Simulation summary

Ca₄In (I4/m, no. 87) by TM -> E_f -0.18 eV/atom